When adsorbed CH3CH(CH)NC(CH3)O on Co(0001) is calculated with rev-vdW-DF2, the net atoms-in-molecules (AIM) charge of the adsorbate is -0.97 e, the ΔΦ upon adsorption (1 adsorbate per 0.85 nm²) is -1.14 eV and the highest harmonic vibrational frequency of the adsorbate is 3067 cm⁻¹.
We ran ωB97M-V//ωB97X-D3(BJ) on the SbF⁺ + Br dissociation pathway of isolated SbFBr⁺ (remark: not checked against measurements) and found that its dissociation energy at 0 K is 2.93 eV.
We ran RPBE//rev-vdW-DF2 on Ru(CH3NC(CH3)NCH2)(Me-amd)(CO)2 adsorbed on Ru(0001) (Me-amd: N,N'-dimethylacetamidinate) (remark: the same calculation in rev-vdW-DF2 missed its lab check; some starts fell apart, so it may be short-lived) and found that its energy of formation from Ru(s), CH4(g), NH3(g), H2O(g) and H2(g) is 14.52 eV.
When the reaction CH2C* → CHC* + H* on Si-terminated tetragonal MoSi2(112) is calculated with optB88-vdW//rev-vdW-DF2 (remark: not checked against measurements; the surface itself rearranges), the ΔE of reaction with adsorbates at infinite separation is -0.11 eV.
We ran ωB97M-V//ωB97X-D3(BJ) on the gas-phase electron–AlH(AsH3) collision process yielding the Al(AsH3)⁺ fragment ion, a neutral H atom and 2 free electrons (remark: not checked against measurements; the neutral has a lower form) and found that its minimum energy thermochemically required for the reaction at 0 K is 8.28 eV.
We ran HSE06 + Boltzmann transport with a constant relaxation time on In2AuCa (space group No. 63) (r2SCAN-optimized geometry with lattice parameters a < c < b) (remark: the same calculation in r2SCAN missed its lab check on Hall coefficients for a constant mean free path) and found that its normal Hall coefficient at 295 K (low field along a, negative for n-type conduction) is 0.153 ×10⁻¹⁰ m³/C, its low-field ordinary Hall constant at 295 K for a field applied along the b direction (positive if hole-like) is 4.85 ×10⁻¹⁰ m³/C, its ordinary Hall coefficient R0 in the low-field limit (T = 295 K, H ∥ c, negative for electrons) is 4.29 ×10⁻¹⁰ m³/C and its direction-averaged ordinary low-field Hall coefficient RH at 295 K (negative for electrons) is 3.10 ×10⁻¹⁰ m³/C.
When the reaction MoOF4 → MoOF3* + F* on hydroxylated monoclinic ZrO2(-111), with 4.5 bridging OH per nm² (1.33 nm² cell) is calculated with optB88-vdW//r2SCAN+rVV10 (remark: r2SCAN+rVV10 missed its lab check on barriers; includes a rearrangement of the surface), the activation barrier from the adsorbed state is 1.25 eV.
When an isolated Cl⁰–Mn⁰ atom pair (head-on approach along the lowest potential curve found, at the stated c.m. energy) is calculated with scalar-relativistic Hartree-Fock (remark: not checked against measurements), the distance of closest approach at 1000 eV is 0.4741 angstrom and the distance of closest approach at 3000 eV is 0.3152 angstrom.